DFT (r2SCAN) gives FeCo2Sn3 (Pmma, no. 51) a modulus of elasticity in shear of 53 GPa and a modulus of elasticity of 135 GPa. the study of a defect (r²SCAN, against HSE06's band edges) predicts that an Al substitutional on Si in 2H-SiC has an E_f(defect) at EF = (EV + EC)/2 for the most favorable chemical potentials of 0.44 eV.